Simulation summary

Rb2ReBr6 (Fm-3m), V_Re^0, 36 atoms per supercell / r2SCAN+rVV10 (remark: not the ground state; doubtful: the moment doesn't fit the electron count, so bands are partly filled on this k-mesh) / cell spin magnetic moment: 11.44 μB / largest atomic spin magnetic moment: 2.025 μB
Rh2Pd13(001) surface (P-1), t_film = 7.6 Å / HSE06 / density of states within about 0.2 eV of the Fermi energy: 0.507 states/eV per atom / near-E_F spin polarization: -62.31 % / largest atomic spin magnetic moment: 1.701 μB
TaW2MoN4 (P-6m2) / HSE06 / density of states within about 0.4 eV of the Fermi energy: 0.260 states/eV per atom
HgZn4S3Te2(11-20) surface (R3m), t_film = 8.1 Å / PBEsol / calculated minimum direct band gap: 1.480 eV